chalcopyrite CdSnP2 in I-42d, +1% biaxial strain in the (100) plane by r2SCAN meta-GGA => me* 0.07 m₀ [expt.: unstrained CdSnP2 (chalcopyrite, I-42d): electron mass = 0.036 m_e (300 K)]